{"compound": "monoclinic ZrO2", "system": "strontium substituting for zirconium neighboring nitrogen substituting for oxygen, charge +2, spin 1/2, on the O site with 3 Zr at a mean 2.09 Å, about C1 symmetry, nucleus: Zr with 6 O at 2.07 to 2.20 Å and 1 N at 2.41 Å, 2.41 Å from the atom with the most spin", "method": "r²SCAN on HSE06 geometries", "⁹¹Zr quadrupole coupling constant C_Q [MHz]": -46.0, "spin density integrated over the atom's Voronoi cell [electrons]": -0.004}